DFT results

formula; case; method; remark; result
isolated ZnO(10-10) slab of 6 cation planes built from the P6_3mc wurtzite phase; In,N co-doped 2×1 cell, 1 In on Zn and 1 N on O per 34 Å² cell, bare, dopants in the middle layers; r²SCAN+rVV10; not checked against measurements; "solution energy (taking up bixbyite In2O3 and NH3 and giving off wurtzite ZnO and H2O) 2.205 eV per In; absolute difference in vacuum-level step between the doped and undoped films 0.01 eV"
unsupported (0001) slab of corundum-type α-Al2O3 (space group R-3c) containing 7 cation layers; clean 2×2 slab cell, 1 In replacing Al per 78 Å² cell, dopants in the surface cation layer, indices w.r.t. the 4.8 × 4.8 × 13.0 Å cell; PBEsol on r²SCAN+rVV10 geometries; not checked against measurements; "solution energy (taking up bixbyite In2O3 and giving off corundum) 0.677 eV per In; ΔE_vac(doped) − ΔE_vac(undoped) with ΔE_vac taken as dopant-side face minus far face -0.45 eV"